SevenNet-0 (machine-learned potential) gives Ag2CdSiSSe3 (Cm, No. 8) (+1% biaxial strain in the (001) plane) (remark: without LO-TO splitting) a maximum zone-center phonon frequency (no LO-TO splitting) of 434 cm-1.
PET-OMat-S (machine-learned potential) predicts that Zr8Si3Ge (P422) has a heat of formation of -0.77 eV/atom.
r²SCAN gives CaInGe (C2/m) a heat of formation of -0.52 eV/atom.
LDA gives Al3W2V (P4/mmm, No. 123) (remark: doubtful) a D(E) averaged from about 0.2 eV below to about 0.2 eV above EF of 0.927 states/eV per atom.
r²SCAN predicts that Heusler Ni2TiAl (remark: without LO-TO splitting) has a maximum zone-center phonon frequency (no LO-TO splitting) of 331 cm-1.
r²SCAN predicts that In4GaP5 (Imm2) (remark: without LO-TO splitting) has a maximum zone-center phonon frequency (no LO-TO splitting) of 354 cm-1.
BEEF-vdW predicts that Ni2PdSn (P63/mmc) has a volume of 15.2 Å^3/atom.
HSE06 gives Hf4GeC2P (P-6m2) a theoretical band gap of 0.00 eV.
r²SCAN gives BaTa2As2O11 (R-3m, No. 166) (+2.4% biaxial strain in the (11-20) plane) a lattice parameter along the a axis of 5.537 Å, a c-axis lattice parameter of 29.65 Å, a calculated density of 5.323 g/cc, a mean nearest-neighbour distance of 1.829 Å, a first-shell O bond distance (max.) of 1.902 Å and a perpendicular strain ε⊥ along the (11-20) normal of -1.343 %.
HSE06 gives Al3NAs2 (I-4m2, No. 119) (+4.5% biaxial strain in the (001) plane) a theoretical band gap of 1.62 eV.
r²SCAN predicts that fct CoPt (-1% uniaxial strain along [001]) (remark: without LO-TO splitting) has a maximum zone-center phonon frequency (no LO-TO splitting) of 212 cm-1.
PBEsol gives SrLaS2F (P4/nmm, No. 129) a lowest Γ-point phonon frequency excluding acoustic modes (imaginary reported as negative) of -25.52 cm-1.
HSE06 gives Li2V2Se5S (P1, No. 1) a heat of formation of -0.74 eV/atom.
PET-OMat-S (machine-learned potential) predicts that YAg2Zn2 (I4/mmm, No. 139) (+2.4% biaxial strain in the (110) plane) has a volume of 20.3 Å^3/atom.
LDA predicts that NaCaCdSb (F-43m, No. 216) has a volume of 24.8 Å^3/atom.
r²SCAN gives InAsO4 (Cmmm) a harmonic average of the effective mass of holes over crystal directions of 1.516 m_0.